Calculated properties

DD-PBE0 predicts that GaAlAs2 (Pmm2, No. 25) (with the lattice vectors of GaAlP2) has a theoretical VBM–CBM gap of 1.65 eV. DFT-r2SCAN gives In7PAs6 (R3m, No. 160) (uniaxial [11-20] strain of +2%, laterally clamped) (remark: doubtful: the gap is so narrow that the bands may be crossed or inverted) a theoretical VBM–CBM gap of 0.05 eV. PBEsol+DMFT predicts that Co3Ag2Ru3 (P3m1, No. 156) (remark: not the ground state) has a theoretical VBM–CBM gap of 0.00 eV. DFT-HSE06 gives Sc2IrAg (Immm, No. 71) a theoretical VBM–CBM gap of 0.00 eV. vdW-DF-cx predicts that K2BaO2 (P-3m1) has a theoretical VBM–CBM gap of 2.41 eV. mTASK predicts that In2Si2S3O3 (P1) (-2% uniaxial strain along [001]) has a theoretical VBM–CBM gap of 2.75 eV. MS-B86bl gives Al2InP3 (P3m1, No. 156) a theoretical VBM–CBM gap of 1.59 eV. vdW-DF3-opt1 predicts that rock-salt SnTe (Fm-3m) (-2.25% uniaxial strain along [001], other dimensions held) has a theoretical VBM–CBM gap of 0.00 eV. Measurements on unstrained SnTe (rock-salt, Fm-3m) find a band gap of 0.3 eV (0 K, direct). PBEsol+SOC gives CuSi2 (Fm-3m, No. 225) a theoretical VBM–CBM gap of 0.00 eV. HSEsol predicts that NaAuS2 (P4/mbm, No. 127) has a theoretical VBM–CBM gap of 1.57 eV. HSE03+SOC gives fluorite-type PtIn2 a theoretical VBM–CBM gap of 0.00 eV. DFT-HSE06 gives Sc4AsSb3 (Cmmm, No. 65) a theoretical VBM–CBM gap of 0.00 eV.